Simulation summary

Crystal & System & Functional & Smallest Wiberg bond order of the La–O–P bonds to the ligand & max WBI(La–O_phosphoryl) to the ligand & Lowest La–O(H2O) WBI & WBI_max(La–OH₂) \\
\hline
aqueous [La(C2H5O7P2)(H2O)5] complex & distorted dodecahedral, singlet, ligand bound by 3 phosphoryl O, protonated at alcohol O and phosphoryl O; ligand, in any protonation state: 1-hydroxyethane-1,1-diphosphonate & ωB97M-V/SMD//B3LYP-D4 with no outer waters & 0.28 & 0.36 & 0.23 & 0.26 \\